First-principles data

formula; symmetry; theory; net magnetic moment μ [μB/atom]
CdSb2Br2; R-3m; rev-vdW-DF2; 0.0
K₂TiF₆; P3̄m1; r²SCAN; 0.0